DFT results

MoF6 adsorbed at the bare (010) face of α-MoO3, not dissociated, surface concentration 0.77E14 cm-2; r²SCAN+rVV10; nearest nonbonded approach of adsorbate F to surface Mo 3.38 Å; maximum change in Mo–F bond length upon adsorption 0.018 Å